Computed values

| crystal | case | functional | remark | result |
|---|---|---|---|---|
| methylated amorphous SiO2 (a model of SiOCH), with 2.8 Si-CH3 and 1.4 OH per nm², carrying the product of O-H* + Ru(PhEt)(Et-chd) → O-Ru(PhEt)(Et-chd·H)* | reaction Ru(PhEt)(Et-chd·H)* + H2 → Ru(Et-chd·H)(H2)* + PhEt (with further changes of bonds), 1.45 nm² cell, gas at 10 Pa | transition-state theory on r2SCAN+rVV10 | not checked against measurements; a lower path may exist; a structure isn't fully relaxed; an unconfirmed saddle; one patch of a glass that a learned potential made; other bonds change too; the saddle may be that of another motion; the slab may have a lower form; with estimated vibrations | log10 of the rate constant of the reverse reaction in s⁻¹ at 250 °C -0.6 |
| a-HfO2 with a surface OH coverage of 6.7 per nm² | reaction WCl5 → WCl4* + Cl*, 1.19 nm² cell, gas at 10 Pa | transition-state theory on r2SCAN+rVV10 | this method missed its lab check on sticking probabilities; a higher saddle may lie on the way; one patch of a glass that a learned potential made; other bonds change too | log10 of the rate constant of the reverse reaction in s⁻¹ at 250 °C 3.9 |
| clean TiN (100) facet | reaction [C6H5S]* + Ru(tmm)(CO)3 → [C6H5S]Ru(tmm)(CO)2* + CO (Ru(tmm)(CO)3 = tricarbonyl(trimethylenemethane)ruthenium) at a full inhibitor layer of benzenethiol (bound by PhSH → C6H5S* + ½ H2; 2.8 per nm²), 1.78 nm² cell, gas at 10 Pa | transition-state theory on rev-vdW-DF2//r2SCAN+rVV10 | not checked against measurements; a higher saddle may lie on the way; a spectator ligand has slipped on or left its metal; an unconfirmed saddle; with estimated vibrations | log10 of the rate constant of the reverse reaction in s⁻¹ at 250 °C 4.3; log10 of the reaction probability per impingement at T = 250 °C -17.2 |
| pristine Ru(0001) | reaction AlMe3 → C3H8Al* + H* (by C-H scission; AlMe3 = trimethylaluminium), 1.01 nm² cell, gas at 10 Pa | transition-state theory on optB88-vdW//r2SCAN+rVV10 | r2SCAN+rVV10 missed its lab check on sticking probabilities; a lower path may exist; other bonds change too; with estimated vibrations | log10 of the rate constant of the reverse reaction in s⁻¹ at 250 °C 0.6 |
| pristine Cu(111) | reaction MoCl5 → MoCl4* + Cl* at a full inhibitor layer of acetic acid (bound by AcOH → C2H3O2* + ½ H2; 6.7 per nm²), less one molecule per cell,, 1.48 nm² cell, gas at 10 Pa | transition-state theory on optB88-vdW//r2SCAN+rVV10 | not checked against measurements; from a constrained structure, not a true saddle; the inhibitors move aside, over an unknown barrier; the top may be a constrained point on the way into the layer; with estimated vibrations | log10 of the rate constant of the reverse reaction in s⁻¹ at 400 °C 7.1 |
| pristine Mo(110) | reaction Mo(CO)6 → Mo(CO)6* (between the inhibitors) at a full inhibitor layer of butylamine (bound by BuNH2 → C4H10N* + ½ H2; 5.9 per nm²), less one molecule per cell,, 1.54 nm² cell, gas at 10 Pa | transition-state theory on optB88-vdW//r2SCAN+rVV10 | not checked against measurements; from a constrained structure, not a true saddle; the top may be a constrained point on the way into the layer; with estimated vibrations | log10 of the rate constant of the reverse reaction in s⁻¹ at 250 °C -22.9; log10 of the reaction probability per impingement at T = 250 °C -17.4 |
| pristine W(110) | reaction MoOCl4 → MoOCl3* + Cl* at a full inhibitor layer of trimethoxy(propyl)silane (bound by Si(nPr)(OMe)3 → SiC5H13O2* + CH2O* + ½ H2; 2.0 per nm²), 1.48 nm² cell, gas at 10 Pa | transition-state theory on r2SCAN+rVV10 | not checked against measurements; a product has no bond to the surface, and might desorb; each molecule is taken to wait as the bound ion; the inhibitors move aside, over an unknown barrier; with estimated vibrations | log10 of the rate constant of the reverse reaction in s⁻¹ at 400 °C 8.8 |
| a-Al2O3 with a surface OH coverage of 7.2 per nm² | reaction [C6H6N]* + MoOF4 → F* + [C6H6N]MoOF3 at a full inhibitor layer of aniline (bound by aniline + OH* → C6H6N* + H2O; 4.5 per nm²), 1.11 nm² cell, gas at 10 Pa | transition-state theory on r2SCAN+rVV10 | not checked against measurements; from a constrained structure, not a true saddle; in the adsorbed product the ligand only bridges to the surface; one patch of a glass that a learned potential made; the slab has a lower form; the top may be a constrained point on the way into the layer; with estimated vibrations | log10 of the rate constant of the reverse reaction in s⁻¹ at 400 °C 4.6 |
| amorphous Si3N4 functionalized with fluorine at 4.3 atoms/nm² and NH at 4.3 groups/nm² | reaction N-H* + HfCp(NMe2)3 → N-Hf(C5H5)(NMe2)2* + HNMe2 (HfCp(NMe2)3 = (cyclopentadienyl)tris(dimethylamido)hafnium), 1.16 nm² cell, gas at 10 Pa | transition-state theory on ωB97M-V//r2SCAN+rVV10 | r2SCAN+rVV10 missed its lab check on sticking probabilities; crowded by its periodic images; its edge-sharing tetrahedra may be unusually reactive; one patch of a glass that a learned potential made; other bonds change too; the slab has a lower form | log10 of the rate constant of the reverse reaction in s⁻¹ at 250 °C 2.7; log10 of the reaction probability per impingement at T = 250 °C -5.2 |